First-principles data

crystal; symmetry; functional; isotropic shear modulus [GPa]; effective isotropic Young modulus Y [GPa]; isotropic transverse contraction ratio; stiffness matrix element C11 [GPa]; stiffness matrix element C12 [GPa]; stiffness matrix element C13 [GPa]; expt.
Mg2Pb; Fm-3m; r2SCAN; 33.0; 78.4; 0.190; 80.0; 23.3; 23.3; shear modulus = 28.3 GPa, Young's modulus = 68.2 GPa, Poisson's ratio = 0.21, C11 = 71.7 GPa, C12 = 22.1 GPa